Calculations on monoclinic LuAlO3 (P2_1/m, monoclinic) with r²SCAN yield an elastic Debye temperature of 474.9 K.
Calculations on tetragonal MgHgZn2S4 (P-4m2, tetragonal) with HISS yield an elastic Debye temperature of 290.1 K.
With MACE-MPA-0 (machine-learned potential), we obtain for trigonal Nb6CN2 (P-31m, trigonal) an elastic Debye temperature of 428.7 K.
Calculations on hexagonal HfAl2 (P6/mmm, hexagonal) with BLYP yield an elastic Debye temperature of 317.7 K.
With PBEsol, we obtain for orthorhombic Hf2V2C3N (Pmmm, orthorhombic) an elastic Debye temperature of 654.6 K.
With PET-OMat-S (machine-learned potential), we obtain for In2Ga3AsSb4 (Imm2) an elastic Debye temperature of 220.8 K.
Calculations on cubic ScIrFeGa (F-43m, cubic) with PBEsol yield an elastic Debye temperature of 369.6 K.
Calculations on rhombohedral V2IrC (R-3m, rhombohedral) with PBEsol yield an elastic Debye temperature of 534.5 K.
With r²SCAN, we obtain for monoclinic Li2HgGeS2Te2 (C2, monoclinic) an elastic Debye temperature of 202.5 K.
Calculations on orthorhombic Al2NP (Pmc2_1, orthorhombic) with PET-OMAD-S (machine-learned potential) yield an elastic Debye temperature of 644.2 K.
With PBEsol+D4, we obtain for rhombohedral CsRbH2 (R3m, rhombohedral) an elastic Debye temperature of 167.7 K.
With LDA, we obtain for trigonal Ba2SeH2 (P-3m1, trigonal) an elastic Debye temperature of 231.2 K.
With PBEsol, we obtain for ZrNiP (P-6m2) an elastic Debye temperature of 530.8 K.
Calculations on SrLa2HfO6 (R3) with r²SCAN yield an elastic Debye temperature of 359.9 K.
Calculations on rhombohedral CaSrF2 (R-3m, rhombohedral) with LDA yield an elastic Debye temperature of 318.1 K.
Calculations on monoclinic Rb2ZrClI3Br2 (Cm, monoclinic) with PBEsol yield an elastic Debye temperature of 106.4 K.